Computed values

| Formula | Symmetry | Case | Functional | Density of states within about 0.2 eV of the Fermi level [states/eV per atom] |
|---|---|---|---|---|
| ScRhCuSi2 | I-4m2 | (100) surface, 3.8 Å film | AM05 | 0.637 |